Computed values

When the gas-phase ion-pair formation e⁻ + NiCl2(NCMe) → NiCl2⁻ + MeCN⁺ + e⁻ (NCMe: acetonitrile) is calculated with PBE0-D3(BJ)//ωB97X-D3(BJ) (remark: not checked against measurements), the thermochemical onset at 0 K is 9.89 eV.
We ran rev-vdW-DF2 on Ta(NH2)(HI)* → Ta(NH2)* + HI* on the N-terminated ε-TaN(10-11) surface and found that its dTS(Ta-I), breaking bond is 3.12 Å, its ν‡ (magnitude of the imaginary frequency, fixed slab) is 22 cm^-1, its net charge on the adsorbate at the saddle point (Bader partitioning) is 0.63 e and its ΔZPE‡ (forward) is -0.06 eV.
We ran optB88-vdW//rev-vdW-DF2 on the reaction Ru(acac)(CO)* → Ru(acac)* + CO* on Ru(10-15) (acac: acetylacetonate) (remark: the same calculation in rev-vdW-DF2 missed its lab check) and found that its activation energy from the adsorbed reactant is 0.14 eV.
We ran transition-state theory on r2SCAN+rVV10 (no better than guessing on published processes) on the initial uptake of tricarbonyl(trimethylenemethane)ruthenium after the inhibitor pentanenitrile (100 Pa; a layer with a one-molecule gap in each cell wherever it stays) on clean (0001) surface of ruthenium in comparison with amorphous SiO2 bearing 4.1 OH per square nanometer (precursor at 10 Pa) (remark: this method missed its lab check on sticking probabilities; first steps on ideal surfaces, not a film's selectivity; one patch of a glass that a learned potential made; the limits are for a further step that takes 1 s or no time; the reference surface relaxed to a lower form; the slab has a lower form; this approach missed its lab check on selectivity; uptake on Ru(0001) may be too high) and found that its minimum log10 ratio of the uptake rate on Ru(0001) to that on SiO2 at 250 °C is 7.3, its minimum log10 ratio of the uptake rate on Ru(0001) to that on SiO2 at 350 °C is 7.0, its upper bound for the uptake rate on Ru(0001) relative to that on SiO2, as log10, at 250 °C is 8.8 and its upper bound for the uptake rate on Ru(0001) relative to that on SiO2, as log10, at 350 °C is 10.3.